Calculations on ScCoSi [P4/nmm] (on the lattice of LuCoSi) with HISS yield a mean density of states in a window of roughly ±0.2 eV centred on E_F of 0.225 states/eV per atom. With HISS, we obtain for Mo₂Ga [I4/mmm, tetragonal] a mean density of states in a window of roughly ±0.2 eV centred on E_F of 0.584 states/eV per atom and a mean magnitude of the group velocity on the Fermi surface of 5.211 10⁵ m/s. Calculations on Nb3TiC4 [Cmmm] with DFT (r2SCAN) yield a mean density of states in a window of roughly ±0.2 eV centred on E_F of 0.343 states/eV per atom. With v2-sregTM, we obtain for Heusler TaCo₂Ga a mean density of states in a window of roughly ±0.2 eV centred on E_F of 0.214 states/eV per atom, a mean magnitude of the group velocity on the Fermi surface of 4.537 10⁵ m/s, a spin polarisation near the Fermi level of 99.97 % and a largest single-site spin moment (m_max) of 1.064 μ_B. Calculations on ScNb5 [Cmmm] with hybrid DFT (HSE06) yield a mean density of states in a window of roughly ±0.2 eV centred on E_F of 1.166 states/eV per atom. With DFT-LDA, we obtain for Y₃ZnAl₃Si₂ [P-62m, hexagonal] a mean density of states in a window of roughly ±0.2 eV centred on E_F of 0.410 states/eV per atom. Calculations on Mn₂FeIn [P4/mmm, tetragonal] with DFT (PBEsol) yield a mean density of states in a window of roughly ±0.2 eV centred on E_F of 1.028 states/eV per atom, a mean magnitude of the group velocity on the Fermi surface of 2.263 10⁵ m/s, a spin polarisation near the Fermi level of 19.43 %, a polycrystalline shear modulus in the Voigt-Reuss-Hill approximation of 61.43 GPa, a polycrystalline Young's modulus (Hill) of 155.9 GPa and a C11 of 177.4 GPa. With DFT (r2SCAN), we obtain for Mg₂AuAg [Fm-3m, cubic] (started as Fm-3m) a mean density of states in a window of roughly ±0.2 eV centred on E_F of 0.257 states/eV per atom, a mean magnitude of the group velocity on the Fermi surface of 13.33 10⁵ m/s, a direction-averaged Drude plasma frequency of 8.352 eV and a ρ × λ (directional average) of 9.606 10⁻¹⁶ Ω m². Calculations on CaCu [Cmcm, orthorhombic] with DFT (r2SCAN) yield a mean density of states in a window of roughly ±0.2 eV centred on E_F of 0.518 states/eV per atom, a mean magnitude of the group velocity on the Fermi surface of 5.664 10⁵ m/s, a direction-averaged Drude plasma frequency of 4.969 eV and a ρ × λ (directional average) of 13.88 10⁻¹⁶ Ω m². Calculations on Cd₅Cu [P4/mmm, tetragonal] with rVV10 yield a mean density of states in a window of roughly ±0.2 eV centred on E_F of 0.380 states/eV per atom. Calculations on ScZnIn2 [P4/mmm] with DFT (PBEsol) yield a mean density of states in a window of roughly ±0.2 eV centred on E_F of 0.324 states/eV per atom, a mean magnitude of the group velocity on the Fermi surface of 7.854 10⁵ m/s, a polycrystalline shear modulus in the Voigt-Reuss-Hill approximation of 47.37 GPa, a polycrystalline Young's modulus (Hill) of 117.7 GPa, a C11 of 132.9 GPa and a C12 of 48.05 GPa. Calculations on Ta₄C [I4₁/amd, tetragonal] with DFT (r2SCAN) yield a mean density of states in a window of roughly ±0.2 eV centred on E_F of 0.468 states/eV per atom.